compound & space group & system & method & result \\
\hline
sulvanite-type copper vanadium telluride & P-43m, no. 215 & Ti_V center, 1 in 4 & r²SCAN & cell length a 5.919 Å; average distance from the dopant site to its 4 nearest neighbors 2.637 Å; ΔV/V (per-atom volumes) 0.728 % \\
V3P & Pm-3n & Cl substituting for P, 1 in 8 & r²SCAN & cell length a 4.601 Å; average distance from the dopant site to its 12 nearest neighbors 2.600 Å; ΔV/V (per-atom volumes) 0.114 % \\
AsIn3Sb2 & C2/m, no. 12 & P_Sb center (next to 5 In and 1 Sb), 1 in 8 & r²SCAN & cell length a 6.042 Å; unit cell dimension b 5.916 Å; unit-cell edge length c 17.90 Å; ΔV/V (per-atom volumes) -2.006 % \\
AlB2-type ZrB2 & P6/mmm & Al substituting for B, 1 in 16 & r²SCAN & cell length a 3.228 Å; unit-cell edge length c 3.577 Å; average distance from the dopant site to its 3 nearest neighbors 2.016 Å; ΔV/V (per-atom volumes) 4.623 % \\
TiRhZn & P-3m1 & Nb substituting for Ti, 1 in 12 & r²SCAN & cell length a 4.371 Å; unit-cell edge length c 5.265 Å; average distance from the dopant site to its 14 nearest neighbors 2.867 Å; ΔV/V (per-atom volumes) 0.715 % \\
Co2CuHf3 & P4/mmm, no. 123 & - & r²SCAN & cell length a 3.160 Å; unit-cell edge length c 9.476 Å; ρ 12.58 g/cc; average distance from each atom to its closest neighbor 2.724 Å; shortest interatomic distance 2.710 Å \\
Cu2HfSi2 & I4/mmm, no. 139 & - & r²SCAN & cell length a 3.707 Å; unit-cell edge length c 10.20 Å \\
AuCu3Pd2 & P4/mmm, no. 123 & - & r²SCAN & cell length a 3.046 Å; unit-cell edge length c 8.804 Å; ρ 12.21 g/cc; average distance from each atom to its closest neighbor 2.594 Å; shortest interatomic distance 2.582 Å \\